Crystal & Space group & System & Method & Result \\
\hline
AuRu2Nb & P4/mmm, no. 123 & 197Au Mössbauer resonance & r²SCAN & Au quadrupole splitting -0.03 mm/s \\
cotunnite-type calcium fluoride & - & Cl replacing F, 4c site (0.48, 0.25, 0.84), most favorable growth conditions for this defect & r2SCAN with HSE06 band edges & E_f(q = +1, EF = E_VBM) -0.58 eV \\
Al3AuY2 & Cm, no. 8 & - & r²SCAN & total ms (with SOC) 0.42 μB per formula unit \\
ZnS (zinc sulfide) & P6_3mc, no. 186 & electrons as charge carriers & HSE06 + spin-orbit coupling & peak τ-scaled power factor σS²/τ at 600 K 4.8 ×10¹⁰ W/(m K² s); peak τ-scaled power factor σS²/τ at 900 K 8.3 ×10¹⁰ W/(m K² s) \\